| Formula | Symmetry | measured | Method | ΔHf [eV atom⁻¹] |
|---|---|---|---|---|
| Mn3CoAs4 | P-3m1, #164 | - | r2SCAN | -0.4 |
| YAsS | Cmce | - | r2SCAN | -1.8 |
| Li2WO4 | Fd-3m | Li2WO4 (trigonal, R-3): formation enthalpy = -1604 kJ/mol | PBE0 | -2.2 |
| bismuth trioxide (Bi2O3) | Pnma, #62 | Bi2O3 (monoclinic, P21/c): formation enthalpy = -574 kJ/mol (298 K) | r²SCAN+D4 | -1.3 |